Relaxed structures from a DFT study of MoO2Cl2 adsorbed on fluorinated bixbyite In2O3(111), with 10.1 F per nm²

They can include metastable forms and reference structures, such as a clean host or a free molecule. Learned potentials proposed many of the starting structures, and made any amorphous part.

A slab (Cl2F18In48MoO65), relaxed in r2SCAN+rVV10 with the first 40 atoms held:
134
Lattice="14.3236 0 0 -7.1618 12.4046 0 0 0 30" pbc="T T F"
O -0.072 6.263 5
O 1.769 9.211 5
O -1.705 9.331 5
O 3.417 6.011 5.369
O -3.668 6.436 5.37
O 0.243 12.359 5.369
O 10.505 0.03 5.508
O 8.788 2.981 5.468
O 1.933 3.287 5.507
O 5.347 3.3 5.468
O 7.343 6.12 5.468
O 9.039 9.083 5.508
In -0.003 8.268 5.784
In 6.966 1.944 5.857
In 9.152 5.06 5.857
In 5.36 5.396 5.857
In -1.804 5.543 5.966
In 3.259 8.071 5.965
In -1.462 11.191 5.966
In 10.611 2.016 6.104
In 3.6 2.203 6.105
In 1.517 5.307 6.093
In 7.268 8.181 6.105
In -3.327 8.433 6.094
In 1.802 11.065 6.093
In 0.326 2.225 6.333
In -5.4 11.005 6.333
In 5.066 11.575 6.333
O 1.904 0.682 6.372
O 12.775 1.308 6.37
O 6.798 10.41 6.373
O 5.116 0.781 6.595
O 11.085 4.04 6.595
O 5.277 7.579 6.595
O -0.346 4.232 6.854
O 3.665 9.989 6.854
O -3.326 10.585 6.854
O 1.596 7.308 7.069
O -1.633 7.364 7.07
O 0.03 10.133 7.069
O 7.26 2.19 7.928
O 5.457 5.06 7.934
O 8.81 5.142 7.938
O 10.543 1.808 8.218
O 3.439 2.394 8.206
O 7.48 8.173 8.246
O 1.916 4.919 8.357
O -3.936 8.272 8.372
O 1.97 11.6 8.363
O 0.314 1.997 8.493
O -5.613 11.152 8.481
O 5.307 11.67 8.463
In 5.368 1.3 8.74
In 2.059 0.855 8.837
In 12.582 1.344 8.766
In 10.507 4.021 8.794
In 5.616 7.098 8.78
In 6.868 10.2 8.825
In -3.573 10.301 8.949
In 7.181 4.066 8.965
In 0.021 4.181 8.983
In 3.553 10.313 8.975
In 8.738 1.139 9.137
In 3.788 4.307 9.118
In 1.757 6.987 9.11
In -2.087 7.365 9.139
In 8.942 6.937 9.191
In 0.232 10.456 9.155
O -1.928 3.389 9.531
O 5.201 9.049 9.534
O -3.232 12.354 9.455
O -0.29 6.312 9.585
O -1.618 9.457 9.578
O 6.838 0.083 9.666
O 3.815 6.492 9.73
O 1.815 9.039 9.731
O 10.752 5.902 9.844
O 5.479 3.115 9.883
O 8.925 3.224 10.012
O 7.098 5.921 9.955
O 12.802 0.9 10.859
O 1.814 0.905 10.963
O 7.199 10.461 10.96
O 3.719 10.762 11.038
O 0.198 4.023 11.123
O -3.866 10.254 11.06
O 9.051 0.776 11.201
O 3.315 4.179 11.203
F 1.699 6.434 11.279
O 8.85 7.496 11.337
O -2.021 7.436 11.503
O 0.107 10.496 11.54
In -1.552 2.909 11.65
F 5.866 7.422 11.673
In -3.631 12.309 11.655
In 0.129 0.038 11.822
In -0.358 6.162 11.786
In -1.845 9.467 11.771
In 5.344 9.515 11.767
In 7.085 0.14 11.86
In 3.756 6.396 11.903
In 1.967 9.538 11.93
O 5.206 1.073 11.964
In 4.953 3.094 11.972
F 7.04 3.528 11.966
In 7.382 5.962 12.021
In 10.908 0.145 12.071
In 10.564 6.425 12.112
In 8.8 9.447 12.136
In 9.097 2.806 12.183
F -2.156 4.888 12.221
O 3.612 8.399 12.435
In 1.714 3.743 12.542
O 11.067 2.163 12.553
O 9.128 4.915 12.564
F 5.397 5.196 12.581
F 0.336 8.105 12.568
F 0.103 2.018 12.922
F 5.569 11.597 12.945
F -2.182 11.12 12.953
F -5.425 11.496 12.991
F -3.795 8.7 13.118
F 3.169 2.45 13.24
F 7 9.173 13.194
F 2.399 11.24 13.219
F 7.776 1.443 13.325
F 0.281 5.071 13.461
F 2.856 5.329 13.481
F 7.755 6.443 14.084
O 9.419 3.264 14.573
Cl -3.544 6.224 14.635
Mo 8.737 4.793 14.916
Cl 6.549 4.008 15.017
O 8.998 5.033 16.547

A slab (Cl2F18In48MoO65), relaxed in r2SCAN+rVV10 with the first 40 atoms held:
134
Lattice="14.3236 0 0 -7.1618 12.4046 0 0 0 30" pbc="T T F"
O -0.072 6.263 5
O 1.769 9.211 5
O -1.705 9.331 5
O 3.417 6.011 5.369
O -3.668 6.436 5.37
O 0.243 12.359 5.369
O 10.505 0.03 5.508
O 8.788 2.981 5.468
O 1.933 3.287 5.507
O 5.347 3.3 5.468
O 7.343 6.12 5.468
O 9.039 9.083 5.508
In -0.003 8.268 5.784
In 6.966 1.944 5.857
In 9.152 5.06 5.857
In 5.36 5.396 5.857
In -1.804 5.543 5.966
In 3.259 8.071 5.965
In -1.462 11.191 5.966
In 10.611 2.016 6.104
In 3.6 2.203 6.105
In 1.517 5.307 6.093
In 7.268 8.181 6.105
In -3.327 8.433 6.094
In 1.802 11.065 6.093
In 0.326 2.225 6.333
In -5.4 11.005 6.333
In 5.066 11.575 6.333
O 1.904 0.682 6.372
O 12.775 1.308 6.37
O 6.798 10.41 6.373
O 5.116 0.781 6.595
O 11.085 4.04 6.595
O 5.277 7.579 6.595
O -0.346 4.232 6.854
O 3.665 9.989 6.854
O -3.326 10.585 6.854
O 1.596 7.308 7.069
O -1.633 7.364 7.07
O 0.03 10.133 7.069
O 7.257 2.193 7.923
O 5.463 5.064 7.934
O 8.808 5.153 7.937
O 10.549 1.804 8.213
O 3.431 2.393 8.203
O 7.479 8.17 8.248
O 1.915 4.92 8.356
O -3.933 8.272 8.373
O 1.971 11.591 8.358
O 0.31 1.999 8.495
O -5.615 11.156 8.479
O 5.307 11.668 8.467
In 5.366 1.293 8.733
In 2.055 0.856 8.842
In 12.583 1.343 8.775
In 10.516 4.026 8.774
In 5.626 7.091 8.789
In 6.869 10.198 8.83
In 7.177 4.074 8.961
In 0.018 4.184 8.987
In -3.58 10.303 8.95
In 3.555 10.309 8.979
In 8.735 1.132 9.108
In 3.785 4.309 9.109
In 1.766 6.986 9.113
In -2.073 7.376 9.137
In 8.942 6.939 9.198
In 0.228 10.453 9.158
O -1.934 3.39 9.543
O 5.204 9.04 9.546
O -3.235 12.359 9.463
O -0.28 6.314 9.586
O -1.625 9.468 9.582
O 6.84 0.082 9.662
O 3.825 6.488 9.736
O 1.813 9.04 9.735
O 10.773 5.899 9.829
O 5.469 3.109 9.862
O 8.929 3.224 9.97
O 7.102 5.91 9.99
O 12.789 0.913 10.872
O 1.807 0.908 10.967
O 7.197 10.461 10.958
O 3.72 10.758 11.044
O 0.191 4.026 11.129
O -3.882 10.265 11.056
O 9.057 0.777 11.169
O 3.318 4.183 11.199
F 1.718 6.423 11.278
O 8.866 7.49 11.322
O -1.994 7.444 11.492
O 0.095 10.495 11.555
In -1.567 2.922 11.668
F 5.884 7.385 11.743
In -3.634 12.318 11.665
In 0.122 0.035 11.827
In -0.337 6.17 11.794
In -1.878 9.479 11.78
In 5.347 9.5 11.769
In 7.108 0.146 11.861
In 4.948 3.087 11.942
F 7.037 3.539 11.893
In 3.78 6.382 11.915
In 1.965 9.533 11.933
O 5.228 1.072 11.975
In 10.904 0.149 12.066
In 9.09 2.83 12.099
In 7.409 5.902 12.077
In 10.59 6.419 12.057
In 8.799 9.43 12.148
F -2.132 4.904 12.291
O 3.615 8.391 12.43
In 1.714 3.738 12.539
O 11.034 2.174 12.565
O 9.194 4.879 12.566
F 0.372 8.095 12.583
F 5.402 5.149 12.655
F 0.09 2.022 12.926
F -2.208 11.136 12.963
F -5.428 11.495 12.99
F 5.557 11.618 12.951
F -3.757 8.73 13.104
F 3.163 2.423 13.211
F 6.986 9.231 13.202
F 2.371 11.259 13.206
F 7.844 1.498 13.304
F 0.302 5.073 13.467
F 2.864 5.314 13.485
F 7.99 6.762 13.961
O 10.592 6.359 14.225
Cl 7.263 4.202 14.901
Mo 9.278 5.47 14.981
Cl 10.423 3.552 15.416
O 9.126 6.174 16.48

A slab (Cl2F18In48MoO65), relaxed in r2SCAN+rVV10 with the first 40 atoms held:
134
Lattice="14.3236 0 0 -7.1618 12.4046 0 0 0 30" pbc="T T F"
O -0.072 6.263 5
O 1.769 9.211 5
O -1.705 9.331 5
O 3.417 6.011 5.369
O -3.668 6.436 5.37
O 0.243 12.359 5.369
O 10.505 0.03 5.508
O 8.788 2.981 5.468
O 1.933 3.287 5.507
O 5.347 3.3 5.468
O 7.343 6.12 5.468
O 9.039 9.083 5.508
In -0.003 8.268 5.784
In 6.966 1.944 5.857
In 9.152 5.06 5.857
In 5.36 5.396 5.857
In -1.804 5.543 5.966
In 3.259 8.071 5.965
In -1.462 11.191 5.966
In 10.611 2.016 6.104
In 3.6 2.203 6.105
In 1.517 5.307 6.093
In 7.268 8.181 6.105
In -3.327 8.433 6.094
In 1.802 11.065 6.093
In 0.326 2.225 6.333
In -5.4 11.005 6.333
In 5.066 11.575 6.333
O 1.904 0.682 6.372
O 12.775 1.308 6.37
O 6.798 10.41 6.373
O 5.116 0.781 6.595
O 11.085 4.04 6.595
O 5.277 7.579 6.595
O -0.346 4.232 6.854
O 3.665 9.989 6.854
O -3.326 10.585 6.854
O 1.596 7.308 7.069
O -1.633 7.364 7.07
O 0.03 10.133 7.069
O 7.26 2.195 7.926
O 5.465 5.066 7.936
O 8.81 5.148 7.938
O 10.544 1.807 8.215
O 3.437 2.397 8.205
O 7.482 8.167 8.251
O 1.917 4.919 8.355
O -3.936 8.272 8.374
O 1.969 11.592 8.357
O 0.313 1.995 8.491
O -5.615 11.155 8.479
O 5.305 11.668 8.464
In 5.367 1.299 8.735
In 2.058 0.856 8.838
In 12.582 1.341 8.767
In 10.521 4.033 8.782
In 5.622 7.096 8.787
In 6.869 10.199 8.825
In -3.578 10.303 8.949
In 7.181 4.075 8.962
In 0.022 4.181 8.983
In 3.551 10.309 8.976
In 8.736 1.131 9.11
In 3.788 4.312 9.114
In 1.76 6.986 9.112
In -2.087 7.366 9.145
In 8.949 6.936 9.205
In 0.227 10.452 9.155
O -1.926 3.383 9.528
O 5.201 9.047 9.537
O -3.233 12.36 9.459
O -0.288 6.31 9.585
O -1.626 9.466 9.577
O 6.839 0.082 9.66
O 3.819 6.492 9.732
O 1.809 9.04 9.734
O 5.476 3.114 9.87
O 10.754 5.899 9.854
O 8.934 3.231 9.987
O 7.108 5.916 9.982
O 12.794 0.899 10.863
O 1.809 0.909 10.964
O 7.197 10.458 10.955
O 3.713 10.758 11.04
O 0.206 4.011 11.117
O -3.883 10.268 11.054
O 9.053 0.767 11.173
O 3.332 4.195 11.207
F 1.705 6.418 11.274
O 8.876 7.478 11.348
O -2.007 7.451 11.491
O 0.094 10.497 11.55
In -1.552 2.908 11.652
F 5.85 7.397 11.684
In -3.632 12.324 11.659
In 0.126 0.033 11.823
In -0.353 6.167 11.787
In -1.872 9.482 11.772
In 5.337 9.506 11.765
In 7.095 0.144 11.856
F 7.053 3.588 11.893
In 3.764 6.384 11.916
In 1.959 9.532 11.933
O 5.224 1.086 11.967
In 4.967 3.104 11.958
In 10.908 0.144 12.068
In 9.1 2.802 12.099
In 7.383 5.952 12.058
In 8.793 9.438 12.143
F -2.153 4.888 12.169
In 10.588 6.453 12.164
O 3.607 8.393 12.434
O 11.047 2.169 12.545
In 1.715 3.74 12.537
F 0.364 8.095 12.575
O 9.163 4.871 12.654
F 5.395 5.173 12.676
F 0.092 2.011 12.922
F 5.559 11.603 12.945
F -2.2 11.145 12.951
F -5.434 11.495 12.991
F -3.771 8.746 13.107
F 3.169 2.434 13.213
F 6.979 9.195 13.185
F 2.372 11.258 13.207
F 7.801 1.521 13.287
F 0.269 5.057 13.452
F 2.837 5.325 13.487
F 7.91 6.633 13.967
O 7.212 4.184 14.555
Cl -3.37 6.282 14.607
O 9.704 3.391 14.849
Mo 8.769 4.795 14.804
Cl 8.693 5.561 16.93

A slab (Cl2F18In48MoO65), relaxed in r2SCAN+rVV10 with the first 40 atoms held:
134
Lattice="14.3236 0 0 -7.1618 12.4046 0 0 0 30" pbc="T T F"
O -0.072 6.263 5
O 1.769 9.211 5
O -1.705 9.331 5
O 3.417 6.011 5.369
O -3.668 6.436 5.37
O 0.243 12.359 5.369
O 10.505 0.03 5.508
O 8.788 2.981 5.468
O 1.933 3.287 5.507
O 5.347 3.3 5.468
O 7.343 6.12 5.468
O 9.039 9.083 5.508
In -0.003 8.268 5.784
In 6.966 1.944 5.857
In 9.152 5.06 5.857
In 5.36 5.396 5.857
In -1.804 5.543 5.966
In 3.259 8.071 5.965
In -1.462 11.191 5.966
In 10.611 2.016 6.104
In 3.6 2.203 6.105
In 1.517 5.307 6.093
In 7.268 8.181 6.105
In -3.327 8.433 6.094
In 1.802 11.065 6.093
In 0.326 2.225 6.333
In -5.4 11.005 6.333
In 5.066 11.575 6.333
O 1.904 0.682 6.372
O 12.775 1.308 6.37
O 6.798 10.41 6.373
O 5.116 0.781 6.595
O 11.085 4.04 6.595
O 5.277 7.579 6.595
O -0.346 4.232 6.854
O 3.665 9.989 6.854
O -3.326 10.585 6.854
O 1.596 7.308 7.069
O -1.633 7.364 7.07
O 0.03 10.133 7.069
O 7.233 2.2 7.916
O 5.45 5.062 7.938
O 8.8 5.16 7.935
O 10.554 1.8 8.208
O 3.437 2.388 8.212
O 7.477 8.169 8.249
O 1.975 11.602 8.345
O 1.908 4.922 8.362
O -3.937 8.279 8.377
O 0.315 1.998 8.498
O -5.605 11.149 8.484
O 5.309 11.672 8.464
In 5.36 1.296 8.736
In 12.584 1.347 8.773
In 10.504 4.021 8.767
In 5.625 7.089 8.803
In 6.869 10.2 8.817
In 2.06 0.85 8.852
In 7.167 4.083 8.958
In 0.013 4.186 8.99
In -3.574 10.292 8.97
In 3.559 10.318 8.973
In 8.727 1.138 9.093
In 3.78 4.309 9.118
In 1.763 6.992 9.118
In -2.081 7.38 9.129
In 0.249 10.475 9.145
In 8.935 6.939 9.208
O -1.938 3.393 9.541
O 5.201 9.047 9.537
O -3.229 12.339 9.479
O -0.289 6.33 9.6
O -1.589 9.463 9.573
O 6.839 0.099 9.665
O 3.813 6.49 9.737
O 1.825 9.05 9.724
O 10.79 5.898 9.786
O 5.474 3.11 9.891
O 8.896 3.188 9.925
O 7.096 5.91 10.005
O 12.786 0.924 10.87
O 7.187 10.492 10.938
O 1.83 0.893 10.974
O 3.725 10.779 11.038
O 0.188 4.038 11.129
O -3.827 10.196 11.112
O 9.072 0.779 11.16
O 3.3 4.193 11.201
F 1.697 6.481 11.308
O 8.877 7.521 11.32
O -2.061 7.462 11.528
O 0.163 10.551 11.516
In -1.57 2.922 11.666
F 5.846 7.386 11.691
In -1.72 9.474 11.75
In -3.622 12.264 11.681
In 0.123 0.059 11.83
In -0.368 6.187 11.79
In 5.327 9.505 11.753
In 7.116 0.189 11.868
In 3.78 6.383 11.917
In 1.992 9.561 11.919
O 5.21 1.05 12.016
In 4.92 3.076 11.953
In 10.565 6.331 12.014
In 10.91 0.163 12.09
In 9.096 2.819 12.058
F 7.005 3.451 12.079
In 7.421 5.936 12.113
In 8.738 9.461 12.118
O 9.186 4.849 12.284
F -2.116 4.895 12.274
O 3.602 8.395 12.433
F 0.268 8.176 12.532
O 11.038 2.187 12.597
In 1.701 3.765 12.551
F 5.388 5.136 12.665
F 0.098 2.044 12.925
F -2.143 11.066 12.975
F -5.429 11.51 12.982
F 5.566 11.659 12.956
F 3.158 2.464 13.238
F 6.912 9.266 13.171
F 2.41 11.258 13.226
F 7.925 1.453 13.349
F -4.087 8.771 13.397
F 0.29 5.116 13.466
F 2.852 5.336 13.492
O -3.566 6.409 14.155
Cl 7.694 6.633 14.46
Mo -4.159 7.569 15.335
F 8.974 8.986 15.576
Cl -2.253 8.688 15.835
O 9.928 6.649 16.702
